crystal & space group & case & functional & remark & result \\
\hline
Ba$_3$La & Cmmm & at the lattice parameters of Ba$_3$Sr & HISS & without LO-TO splitting & highest-frequency Γ mode without LO–TO splitting 70 cm⁻¹ \\
Ti$_2$V$_2$Au & I4/mmm & - & DFT (PBEsol) & - & electrical resistivity at 300 K 46.3 uOhm cm \\
Ga4As2BiP & I-4 & +1.6% biaxial strain in the (110) plane & PET-OMat-S (machine-learned potential) & - & strain energy 4.885 meV atom⁻¹; average in-plane stress (tensile positive) 1.858 GPa \\
Sc$_2$C & P$\bar{3}$m1 & - & r²SCAN+D3(BJ)-ATM & - & volume per atom 17.8 Å3/atom \\
Ba$_2$LaTaS$_6$ & R$\bar{3}$ & - & DFT (PBEsol) & - & lowest q = 0 optical phonon frequency ν$_{opt}$ (minus sign if imaginary) 48.10 cm⁻¹ \\
Ti$_3$MoNi$_2$ & P4/mmm & - & optB88-vdW & - & calculated bandgap energy 0.00 eV \\
SrCa$_2$P$_2$ & P$\bar{3}$m1 & - & AM05 & - & bulk elastic modulus 42 GPa \\
K$_4$H$_2$ClBr & P2/m & pressure: 2 GPa & r²SCAN+D3(BJ) & - & lowest q = 0 optical phonon frequency ν$_{opt}$ (minus sign if imaginary) 53.92 cm⁻¹; mean electronic dielectric constant ε$_∞$ 2.567; orientationally averaged refractive index in the long-wavelength limit 1.602 \\